{"compound": "SiC", "space_group": "F4̄3m", "system": "boron interstitial at the Si-core 90-degree Shockley partial, Burgers vector 1/6⟨112⟩, line along ⟨110⟩, glide plane (111), core structure: glide set, with the double-period reconstruction, one defect per 12.3 Å of line", "method": "HSE06 on r2SCAN geometries", "remark": "the same calculation in r2SCAN missed its lab check in Si", "defect–dislocation binding energy at midgap E_F, q = +1 at the core and q = +3 in the bulk, positive for attraction [eV]": 2.50, "binding energy to the dislocation in charge state +3 (positive = attractive) [eV]": 1.08, "binding energy to the dislocation in charge state +2 (positive = attractive) [eV]": 2.03, "binding energy to the dislocation in charge state +1 (positive = attractive) [eV]": 3.24}
{"compound": "AlN", "space_group": "P6₃mc", "system": "S_N at the perfect basal screw dislocation, Burgers vector 1/3⟨11-20⟩, line along ⟨11-20⟩, core structure: shuffle set, in the middle of a six-membered ring, one defect per 12.4 Å of line", "method": "HSE06 on r2SCAN geometries", "remark": "the same calculation in r2SCAN missed its lab check in Si", "binding energy to the dislocation (positive = attractive) at a Fermi level 0.27 eV above the VBM [eV]": 1.23, "binding energy to the dislocation (positive = attractive) at a Fermi level 5.28 eV above the VBM [eV]": 2.68}